Calculated properties

## Rh-Ga compound RhGa3 (No. 63), spin-orbit: if heavy
r2SCAN results
logarithmic moment ω_log of the Eliashberg spectral function at the r2SCAN level, after any spin-orbit correction: 11.6 meV
London magnetic penetration depth of the defect-free crystal (r2SCAN plus any SOC correction): 56 nm
clean-limit coherence length (r2SCAN, with any SOC correction): 338 nm
superconducting gap variation across the Fermi surface (r2SCAN, SOC-corrected where applicable): 41 %
product λ⟨ω²⟩ of EPC constant and mean square phonon frequency in r2SCAN, with any SOC correction: 132 meV²

## ZrGe (zirconium germanide) (No. 63), spin-orbit: if heavy
r2SCAN results
logarithmic moment ω_log of the Eliashberg spectral function at the r2SCAN level, after any spin-orbit correction: 17.9 meV
product λ⟨ω²⟩ of EPC constant and mean square phonon frequency in r2SCAN, with any SOC correction: 106 meV²

## Mo2Si2P5 (No. 160), spin-orbit: if heavy
r2SCAN results
logarithmic moment ω_log of the Eliashberg spectral function at the r2SCAN level, after any spin-orbit correction: 24.8 meV
product λ⟨ω²⟩ of EPC constant and mean square phonon frequency in r2SCAN, with any SOC correction: 166 meV²

## Sc3C2O (No. 164), spin-orbit: if heavy
r2SCAN results
logarithmic moment ω_log of the Eliashberg spectral function at the r2SCAN level, after any spin-orbit correction: 40.0 meV
product λ⟨ω²⟩ of EPC constant and mean square phonon frequency in r2SCAN, with any SOC correction: 669 meV²
superconducting thermodynamic critical field Bc at T = 0 K: 0 mT

## Pd6PH2 (No. 51), spin-orbit: if heavy
r2SCAN results
logarithmic moment ω_log of the Eliashberg spectral function at the r2SCAN level, after any spin-orbit correction: 24.2 meV
London magnetic penetration depth of the defect-free crystal (r2SCAN plus any SOC correction): 59 nm
clean-limit coherence length (r2SCAN, with any SOC correction): 58 nm
superconducting gap variation across the Fermi surface (r2SCAN, SOC-corrected where applicable): 156 %
product λ⟨ω²⟩ of EPC constant and mean square phonon frequency in r2SCAN, with any SOC correction: 873 meV²

## Zr7N8 (zirconium nitride) (No. 225), spin-orbit: if heavy
r2SCAN results
logarithmic moment ω_log of the Eliashberg spectral function at the r2SCAN level, after any spin-orbit correction: 34.7 meV
London magnetic penetration depth of the defect-free crystal (r2SCAN plus any SOC correction): 41 nm
clean-limit coherence length (r2SCAN, with any SOC correction): 234 nm
superconducting gap variation across the Fermi surface (r2SCAN, SOC-corrected where applicable): 67 %
product λ⟨ω²⟩ of EPC constant and mean square phonon frequency in r2SCAN, with any SOC correction: 1008 meV²

## BaSi2 (barium silicide) (No. 141), spin-orbit: if heavy
r2SCAN results
logarithmic moment ω_log of the Eliashberg spectral function at the r2SCAN level, after any spin-orbit correction: 15.7 meV
London magnetic penetration depth of the defect-free crystal (r2SCAN plus any SOC correction): 84 nm
clean-limit coherence length (r2SCAN, with any SOC correction): 531 nm
product λ⟨ω²⟩ of EPC constant and mean square phonon frequency in r2SCAN, with any SOC correction: 227 meV²

## MgNbCoB6 (magnesium niobium cobalt boride) (No. 51), spin-orbit: if heavy
r2SCAN results
logarithmic moment ω_log of the Eliashberg spectral function at the r2SCAN level, after any spin-orbit correction: 47.9 meV
London magnetic penetration depth of the defect-free crystal (r2SCAN plus any SOC correction): 74 nm
clean-limit coherence length (r2SCAN, with any SOC correction): 1009 nm
product λ⟨ω²⟩ of EPC constant and mean square phonon frequency in r2SCAN, with any SOC correction: 1321 meV²

## Sc3ZnO (scandium zinc oxide) (No. 221), spin-orbit: if heavy
r2SCAN results
logarithmic moment ω_log of the Eliashberg spectral function at the r2SCAN level, after any spin-orbit correction: 26.7 meV
product λ⟨ω²⟩ of EPC constant and mean square phonon frequency in r2SCAN, with any SOC correction: 207 meV²

## Sc2Tc2C3 (scandium technetium carbide) (No. 12), spin-orbit: if heavy
r2SCAN results
logarithmic moment ω_log of the Eliashberg spectral function at the r2SCAN level, after any spin-orbit correction: 25.9 meV
London magnetic penetration depth of the defect-free crystal (r2SCAN plus any SOC correction): 64 nm
clean-limit coherence length (r2SCAN, with any SOC correction): 276 nm
superconducting gap variation across the Fermi surface (r2SCAN, SOC-corrected where applicable): 52 %
product λ⟨ω²⟩ of EPC constant and mean square phonon frequency in r2SCAN, with any SOC correction: 784 meV²

## ScZrH6 (scandium zirconium hydride) (No. 200), spin-orbit: if heavy
r2SCAN results
logarithmic moment ω_log of the Eliashberg spectral function at the r2SCAN level, after any spin-orbit correction: 54.9 meV
London magnetic penetration depth of the defect-free crystal (r2SCAN plus any SOC correction): 44 nm
clean-limit coherence length (r2SCAN, with any SOC correction): 53 nm
superconducting gap variation across the Fermi surface (r2SCAN, SOC-corrected where applicable): 102 %
product λ⟨ω²⟩ of EPC constant and mean square phonon frequency in r2SCAN, with any SOC correction: 4334 meV²

## Zr2Tc2C3 (zirconium technetium carbide) (No. 12), spin-orbit: if heavy
r2SCAN results
logarithmic moment ω_log of the Eliashberg spectral function at the r2SCAN level, after any spin-orbit correction: 25.9 meV
product λ⟨ω²⟩ of EPC constant and mean square phonon frequency in r2SCAN, with any SOC correction: 495 meV²

## Zr11N12 (zirconium nitride) (No. 164), spin-orbit: if heavy
r2SCAN results
logarithmic moment ω_log of the Eliashberg spectral function at the r2SCAN level, after any spin-orbit correction: 31.2 meV
London magnetic penetration depth of the defect-free crystal (r2SCAN plus any SOC correction): 49 nm
clean-limit coherence length (r2SCAN, with any SOC correction): 60 nm
superconducting gap variation across the Fermi surface (r2SCAN, SOC-corrected where applicable): 29 %
product λ⟨ω²⟩ of EPC constant and mean square phonon frequency in r2SCAN, with any SOC correction: 1134 meV²

## TiNb2B (titanium niobium boride) (No. 59), spin-orbit: if heavy
r2SCAN results
logarithmic moment ω_log of the Eliashberg spectral function at the r2SCAN level, after any spin-orbit correction: 15.9 meV
London penetration depth λL in the clean limit: 54 nm
clean-limit coherence length (r2SCAN, with any SOC correction): 26 nm
superconducting gap variation across the Fermi surface (r2SCAN, SOC-corrected where applicable): 54 %
product λ⟨ω²⟩ of EPC constant and mean square phonon frequency in r2SCAN, with any SOC correction: 453 meV²

## Ga-Al compound GaAl3 (No. 221), spin-orbit: if heavy
r2SCAN results
logarithmic moment ω_log of the Eliashberg spectral function at the r2SCAN level, after any spin-orbit correction: 19.1 meV
London magnetic penetration depth of the defect-free crystal (r2SCAN plus any SOC correction): 20 nm
clean-limit coherence length (r2SCAN, with any SOC correction): 747 nm
superconducting gap variation across the Fermi surface (r2SCAN, SOC-corrected where applicable): 35 %
product λ⟨ω²⟩ of EPC constant and mean square phonon frequency in r2SCAN, with any SOC correction: 314 meV²

## Ag-Ga-Al compound AgGaAl (No. 156), spin-orbit: if heavy
r2SCAN results
logarithmic moment ω_log of the Eliashberg spectral function at the r2SCAN level, after any spin-orbit correction: 13.3 meV
London magnetic penetration depth of the defect-free crystal (r2SCAN plus any SOC correction): 31 nm
clean-limit coherence length (r2SCAN, with any SOC correction): 1165 nm
superconducting gap variation across the Fermi surface (r2SCAN, SOC-corrected where applicable): 66 %
product λ⟨ω²⟩ of EPC constant and mean square phonon frequency in r2SCAN, with any SOC correction: 156 meV²

## Ca3BC17 (Amm2), spin-orbit: if heavy
r2SCAN results
logarithmic moment ω_log of the Eliashberg spectral function at the r2SCAN level, after any spin-orbit correction: 24.7 meV
London magnetic penetration depth of the defect-free crystal (r2SCAN plus any SOC correction): 69 nm
clean-limit coherence length (r2SCAN, with any SOC correction): 28 nm
superconducting gap variation across the Fermi surface (r2SCAN, SOC-corrected where applicable): 46 %
product λ⟨ω²⟩ of EPC constant and mean square phonon frequency in r2SCAN, with any SOC correction: 3962 meV²

## NbAlB4 (P6/mmm), spin-orbit: if heavy
r2SCAN results
logarithmic moment ω_log of the Eliashberg spectral function at the r2SCAN level, after any spin-orbit correction: 39.8 meV
product λ⟨ω²⟩ of EPC constant and mean square phonon frequency in r2SCAN, with any SOC correction: 580 meV²

## Y3AlSi5 (I41md), spin-orbit: if heavy
r2SCAN results
logarithmic moment ω_log of the Eliashberg spectral function at the r2SCAN level, after any spin-orbit correction: 17.0 meV
London magnetic penetration depth of the defect-free crystal (r2SCAN plus any SOC correction): 68 nm
clean-limit coherence length (r2SCAN, with any SOC correction): 67 nm
superconducting gap variation across the Fermi surface (r2SCAN, SOC-corrected where applicable): 17 %
product λ⟨ω²⟩ of EPC constant and mean square phonon frequency in r2SCAN, with any SOC correction: 469 meV²

## Mg2InB2 (magnesium indium boride) (No. 166), spin-orbit: if heavy
r2SCAN results
logarithmic moment ω_log of the Eliashberg spectral function at the r2SCAN level, after any spin-orbit correction: 16.8 meV
London magnetic penetration depth of the defect-free crystal (r2SCAN plus any SOC correction): 34 nm
clean-limit coherence length (r2SCAN, with any SOC correction): 2518 nm
product λ⟨ω²⟩ of EPC constant and mean square phonon frequency in r2SCAN, with any SOC correction: 615 meV²

## rocksalt ScSe (No. 225), spin-orbit: if heavy
r2SCAN results
logarithmic moment ω_log of the Eliashberg spectral function at the r2SCAN level, after any spin-orbit correction: 7.6 meV
London penetration depth λL in the clean limit: 52 nm
clean-limit coherence length (r2SCAN, with any SOC correction): 30 nm
superconducting gap variation across the Fermi surface (r2SCAN, SOC-corrected where applicable): 63 %

## MoTc2Si (P4/mmm), spin-orbit: if heavy
r2SCAN results
logarithmic moment ω_log of the Eliashberg spectral function at the r2SCAN level, after any spin-orbit correction: 18.1 meV
London magnetic penetration depth of the defect-free crystal (r2SCAN plus any SOC correction): 47 nm
clean-limit coherence length (r2SCAN, with any SOC correction): 51 nm
superconducting gap variation across the Fermi surface (r2SCAN, SOC-corrected where applicable): 40 %
product λ⟨ω²⟩ of EPC constant and mean square phonon frequency in r2SCAN, with any SOC correction: 344 meV²

## InMoN2 (indium molybdenum nitride) (No. 156), spin-orbit: if heavy
r2SCAN results
logarithmic moment ω_log of the Eliashberg spectral function at the r2SCAN level, after any spin-orbit correction: 36.9 meV
London magnetic penetration depth of the defect-free crystal (r2SCAN plus any SOC correction): 69 nm
clean-limit coherence length (r2SCAN, with any SOC correction): 47 nm
superconducting gap variation across the Fermi surface (r2SCAN, SOC-corrected where applicable): 51 %
product λ⟨ω²⟩ of EPC constant and mean square phonon frequency in r2SCAN, with any SOC correction: 1821 meV²

## TiAs2Se2 (R-3m), spin-orbit: if heavy
r2SCAN results
logarithmic moment ω_log of the Eliashberg spectral function at the r2SCAN level, after any spin-orbit correction: 15.7 meV
product λ⟨ω²⟩ of EPC constant and mean square phonon frequency in r2SCAN, with any SOC correction: 96 meV²

## Ni3Ga5Ge (P3m1), spin-orbit: if heavy
r2SCAN results
logarithmic moment ω_log of the Eliashberg spectral function at the r2SCAN level, after any spin-orbit correction: 15.4 meV
London magnetic penetration depth of the defect-free crystal (r2SCAN plus any SOC correction): 32 nm
clean-limit coherence length (r2SCAN, with any SOC correction): 2628 nm
product λ⟨ω²⟩ of EPC constant and mean square phonon frequency in r2SCAN, with any SOC correction: 138 meV²

## Y2CuSi3 (yttrium copper silicide) (No. 187), spin-orbit: if heavy
r2SCAN results
logarithmic moment ω_log of the Eliashberg spectral function at the r2SCAN level, after any spin-orbit correction: 22.1 meV
London magnetic penetration depth of the defect-free crystal (r2SCAN plus any SOC correction): 50 nm
clean-limit coherence length (r2SCAN, with any SOC correction): 1017 nm
product λ⟨ω²⟩ of EPC constant and mean square phonon frequency in r2SCAN, with any SOC correction: 341 meV²

## CoRu3B6 (cobalt ruthenium boride) (No. 156), spin-orbit: if heavy
r2SCAN results
logarithmic moment ω_log of the Eliashberg spectral function at the r2SCAN level, after any spin-orbit correction: 16.2 meV
product λ⟨ω²⟩ of EPC constant and mean square phonon frequency in r2SCAN, with any SOC correction: 237 meV²

## MgMoB4 (magnesium molybdenum boride) (No. 191), spin-orbit: if heavy
r2SCAN results
logarithmic moment ω_log of the Eliashberg spectral function at the r2SCAN level, after any spin-orbit correction: 39.3 meV
London magnetic penetration depth of the defect-free crystal (r2SCAN plus any SOC correction): 45 nm
clean-limit coherence length (r2SCAN, with any SOC correction): 5035 nm
product λ⟨ω²⟩ of EPC constant and mean square phonon frequency in r2SCAN, with any SOC correction: 1061 meV²

## MgCoB4 (magnesium cobalt boride) (No. 65), spin-orbit: if heavy
r2SCAN results
logarithmic moment ω_log of the Eliashberg spectral function at the r2SCAN level, after any spin-orbit correction: 54.0 meV
product λ⟨ω²⟩ of EPC constant and mean square phonon frequency in r2SCAN, with any SOC correction: 846 meV²

## Pd12P2H5 (No. 25), spin-orbit: if heavy
r2SCAN results
logarithmic moment ω_log of the Eliashberg spectral function at the r2SCAN level, after any spin-orbit correction: 20.4 meV
London magnetic penetration depth of the defect-free crystal (r2SCAN plus any SOC correction): 62 nm
clean-limit coherence length (r2SCAN, with any SOC correction): 41 nm
superconducting gap variation across the Fermi surface (r2SCAN, SOC-corrected where applicable): 155 %
product λ⟨ω²⟩ of EPC constant and mean square phonon frequency in r2SCAN, with any SOC correction: 965 meV²

## TiMo2C2 (titanium molybdenum carbide) (No. 166), spin-orbit: if heavy
r2SCAN results
logarithmic moment ω_log of the Eliashberg spectral function at the r2SCAN level, after any spin-orbit correction: 26.9 meV
London magnetic penetration depth of the defect-free crystal (r2SCAN plus any SOC correction): 44 nm
clean-limit coherence length (r2SCAN, with any SOC correction): 29 nm
superconducting gap variation across the Fermi surface (r2SCAN, SOC-corrected where applicable): 36 %
product λ⟨ω²⟩ of EPC constant and mean square phonon frequency in r2SCAN, with any SOC correction: 1397 meV²

## Cu2ZnS6 (copper zinc sulfide) (No. 58), spin-orbit: if heavy
r2SCAN results
logarithmic moment ω_log of the Eliashberg spectral function at the r2SCAN level, after any spin-orbit correction: 17.7 meV
product λ⟨ω²⟩ of EPC constant and mean square phonon frequency in r2SCAN, with any SOC correction: 167 meV²